Calculations on monoclinic ScAl2In3N6 (P2/m) with PET-OMat-S (machine-learned potential) (remark: doubtful: the cell and its end members may not have kept one structure) yield a ScInN2–AlInN2 mixing energy (P2/m endmembers as reference) of 45.12 meV/atom.